formula, system, theory, remark, result
near-interface oxygen vacancy in a-La2O3/a-HfO2, "within non-crystalline HfO2, 0.5 Å from interface no. 1", HISS, one site in one model; the same calculation in HSE06 missed its lab check, thermodynamic charge-state transition energy (+1/0) measured from the valence band top of amorphous La2O3 4.17 eV
F-decorated O vacancy near the interface of amorphous La2O3 on amorphous SiO2, "within non-crystalline La2O3, 0.5 Å from interface no. 1", HISS, one site in one model; a metastable level in HSE06; includes a wider rearrangement of the stack; the same calculation in HSE06 missed its lab check, thermodynamic charge-state transition energy (+1/0) measured from the valence band top of amorphous La2O3 5.11 eV; thermodynamic charge-state transition energy (0/-1) measured from the valence band top of amorphous La2O3 2.84 eV